[GGA-PBEsol] P substituting for Al at the Σ5 (310)[001] symmetric tilt grain boundary in CsCl-type RuAl, one solute atom per 0.84 nm² (remark: not checked against measurements): segregation energy at the most stable site, relative to a substitutional site in bulk RuAl (negative = favorable segregation) = -0.59 eV